Simulation summary

HSE06 predicts that a C atom (bonded to 1 H at 1.08 Å and 2 C at 1.27 to 1.52 Å; 1.1 Å from the defect's centre; 0.3 Å into the 4H-SiC from the interface at the Si face (0001) of 4H-SiC) at a regular C-C bond with added O (charge +2; 0.9 Å into the 4H-SiC from the interface at the Si face (0001) of 4H-SiC) in a stack of SiO2/4H-SiC (polar faces, model 4) (remark: one small model of the interface; atoms move off their sites; the passivant doesn't stay bonded at the defect; a bond of the stack has broken; the named bond stays whole, and another breaks) has an IAO atomic charge of carbon in the electronic ground state of -0.21 e.